Calculated properties

At the LAK on r²SCAN geometries level, interstitial H (charge 0; as H on metal; nearest metals Zn at 1.8 Å, Ga at 2.2 Å, In at 3.2 Å, In at 3.3 Å and Ga at 3.3 Å) in a-InGaZnO (In:Ga:Zn = 1:2:1) (remark: not checked against measurements; a learned potential made the glass; the structure isn't a minimum in HSE06; this form is never the stable one in HSE06) shows an overall ESR hyperfine broadening from In, Ga and H nuclei (standard deviation σ) of 18.7 mT, a standard deviation of the full EPR spectrum due to In, Ga and H hyperfine splittings excluding the largest-contributing nucleus of 6.9 mT and a spin PR (fraction of the ~170-atom supercell) of 0.026.
At the HSE06 on r²SCAN geometries level, an O vacancy (charge +1; the missing O was bonded to 3 Ga; nearest metals Ga at 1.7 Å, Ga at 2.1 Å, Ga at 2.4 Å, Ga at 2.6 Å and Ga at 3.3 Å) in amorphous Ga<sub>2</sub>O<sub>3</sub> (remark: not checked against measurements; a learned potential made the glass; this form is never the stable one in HSE06) shows an overall ESR hyperfine broadening from In, Ga and H nuclei (standard deviation σ) of 117.8 mT, a standard deviation of the full EPR spectrum due to In, Ga and H hyperfine splittings excluding the largest-contributing nucleus of 5.6 mT and a spin PR (fraction of the ~180-atom supercell) of 0.023.
At the LAK on r²SCAN geometries level, interstitial H (charge 0; as H on metal; nearest metals Zn at 1.9 Å, Ga at 1.9 Å, Ga at 2.2 Å, Ga at 2.9 Å and Zn at 2.9 Å) in a-GaZnO (Ga:Zn = 5:1) (remark: not checked against measurements; a learned potential made the glass; this form is never the stable one in HSE06) shows an overall ESR hyperfine broadening from In, Ga and H nuclei (standard deviation σ) of 19.7 mT, a standard deviation of the full EPR spectrum due to In, Ga and H hyperfine splittings excluding the largest-contributing nucleus of 4.5 mT and a spin PR (fraction of the ~170-atom supercell) of 0.031.
At the r2SCAN level, an O vacancy (charge +1; the missing O was bonded to 4 In; nearest metals In at 2.1 Å, In at 2.2 Å, In at 2.6 Å, In at 2.6 Å and In at 3.7 Å) in a-InGaZnO (In:Ga:Zn = 3:1:1) (remark: not checked against measurements; a learned potential made the glass; it may ionize in a larger cell; this form is never the stable one in HSE06) shows an overall ESR hyperfine broadening from In, Ga and H nuclei (standard deviation σ) of 249.7 mT, a standard deviation of the full EPR spectrum due to In, Ga and H hyperfine splittings excluding the largest-contributing nucleus of 93.3 mT and a spin PR (fraction of the ~170-atom supercell) of 0.086.